Calculated properties

With r2SCAN, we obtain for Ba2 Ni1 O3 P1 Sc1 (space group P4/nmm, tetragonal) an elongation of the Wulff polyhedron of 1, a flatness of the equilibrium crystal habit of 1.45, a surface area fraction of the dominant form on the equilibrium crystal shape of 64 %, an average surface energy γ_avg of the Wulff particle of 0.72 J m-2, a formation energy ΔEf for a 5 nm crystallite of -2.477 eV per atom and a Wulff shape sphericity Ψ of 0.84.

With r²SCAN+rVV10, we obtain for CuPdSe2 (space group C2/m) a compression modulus of 65 GPa.

Calculations on Ca1 O72 Sr11 V24 (space group Pm, monoclinic) with HSE06 yield a computed E_gap of 4.31 eV.

With r²SCAN+rVV10, we obtain for Ga3 K1 (space group I-4m2, tetragonal) a total magnetic moment per atom of 0.00 Bohr magnetons per atom.

With r2SCAN, we obtain for the (14-50) surface of La6MoO12 (space group R-3) (remark: perhaps lowered by a distortion) an E_surf of 0.85 J m-2.

With r²SCAN+rVV10, we obtain for α-PbO2-type ZnF2 a volumetric mass density of 5.10 g/cm³, a formation energy with respect to competing phases of -2559 meV/atom and a cohesive energy of 3.74 eV per atom. In experiments on ZnF2 (P42/mnm), the density is 4.95 g/cm³ (298 K) and the cohesive energy is 3.63 eV per atom (heats of formation).

With r²SCAN+rVV10, we obtain for Ge3 N1 Y5 (space group P6_3/mcm, hexagonal) a volume of 21.6 A^3/atom.

With r2SCAN, we obtain for Al1 N2 Ta1 (space group P6_3/mmc, hexagonal) a computed E_gap of 1.23 eV.

Calculations on Al1 O4 Si1 Tl1 (space group P2_1/c, monoclinic) with r²SCAN+rVV10 yield a formation energy per atom of -2.74 eV per atom.

With r2SCAN, we obtain for the (1 1 0) facet of Al1 Nb1 Zn2 (space group P4/mmm, tetragonal) an E_surf of 2.12 J m-2.

Calculations on the (1 3 1) facet of B2 Pd13 (space group P-1, triclinic) with r2SCAN yield a vacuum work function of 5.04 eV.

Calculations on a neutral O vacancy in MnNbO4 (space group P-1) with r2SCAN yield a change in total supercell magnetisation on introducing a vacancy of 2 μB.

With r2SCAN, we obtain for the (0 1 0) facet of Co4 Fe5 Ge1 (space group C2/m, monoclinic) a vacuum work function of 4.80 eV.

Calculations on CaInBr3 (space group Cmcm) with r²SCAN+rVV10 yield a formation energy per atom of -1.68 eV per atom.

With r2SCAN, we obtain for the (0 0 1) facet of y-Y2Si2O7 an ionization potential (IP) of 7.52 eV.

With r2SCAN, we obtain for Nb1 Ta2 (space group Fmmm, orthorhombic) a volume of 18.0 A^3/atom.

With HSE06, we obtain for Ba3SrHfO6 (space group R-3c) a formation energy per atom of -2.99 eV per atom.

With HSE06 (on a learned potential's structures, which DFT didn't relax again where its forces were small, with any size correction from that potential's own relaxations, and in HSE06's lattice), we obtain for O5 Si1 V2 (space group P-1, triclinic) (ion: Cu, by: interstitial, directions: 1) a HSE06 diffusion barrier for interstitial copper along the most favourable path of 1.124 eV.

With r²SCAN+rVV10, we obtain for the (10-11) facet of Al1 C1 N1 Si1 (space group P3m1, trigonal) (remark: may be polar) an E_surf of 3.48 J m-2.

With HSE06, we obtain for As1 Te1 Y1 (space group Pnma, orthorhombic) a computed E_gap of 0.57 eV.

Calculations on zinc-blende BeS (space group F-43m, cubic) with TDDFT on the F centre (PBE0, in an embedded cluster) yield a TDDFT ⟨E_abs⟩ of the F center of 3.05 eV, a F-centre excitation energy (lowest band component, TD-DFT) of 3.047 eV and a F-center band splitting (TDDFT) of 0.00 eV.

With r2SCAN, we obtain for the (1 2 0) facet of Cd1 N2 Si1 (space group Pmc2_1, orthorhombic) an E_surf of 1.43 J m-2.

With HSE06, we obtain for Tl2PbO4 (space group Fd-3m) a computed smallest direct gap of 2.39 eV, a computed electronic band gap Eg with SOC included of 2.17 eV, a volumetric mass density of 9.79 g/cm³ and a formation energy with respect to competing phases of 34 meV/atom.

Calculations on S4 Sc2 Zn1 (space group Fd-3m, cubic) with r2SCAN yield a total magnetic moment per atom of 0.00 Bohr magnetons per atom.

With HSE06, we obtain for Cu2GeSeS2 (space group Cmc21) a computed E_gap of 1.29 eV.

With r²SCAN+rVV10, we obtain for the (1 1 1) facet of H4 Sn1 (space group C2/c, monoclinic) an E_surf of 0.09 J m-2.

Calculations on N2 Sc3 Sn1 (space group P6_3/mmc, hexagonal) with r²SCAN+rVV10 yield a formation energy per atom of -1.75 eV per atom.

Calculations on the (1 0 0) facet of xenotime-type ScAsO4 with band alignment (HSE06, as a correction to r²SCAN+rVV10) yield a lowest energy barrier for charge injection from rutile-phase TiO2 with the HSE06 hybrid functional of 0.93 eV, an energy barrier for hole transfer from rutile-phase TiO2 calculated with HSE06 of 0.93 eV and a HSE06 electron injection barrier from rutile TiO2 at the most stable facet of 1.72 eV.

With r2SCAN, we obtain for La2SiO5 (space group P21/c) a shear modulus G of 45 GPa and a Young's modulus (Y) of 117 GPa.

With r2SCAN, we obtain for the (1 0 0) facet of Mn2 Te4 Zn1 (space group Fd-3m, cubic) an E_surf of 0.33 J m-2.

Calculations on β-AgGaO2 with r²SCANh yield a computed E_gap of 1.57 eV. Measurements on AgGaO2 (Pna21) find a band gap of 2.1 eV (β).

Calculations on Be1 O4 P1 Rb1 (space group Pna2_1, orthorhombic) with HSE06 yield a computed smallest direct gap of 6.98 eV, a computed electronic band gap Eg with SOC included of 6.98 eV, a volumetric mass density of 3.36 g/cm³ and a formation energy with respect to competing phases of -79 meV/atom.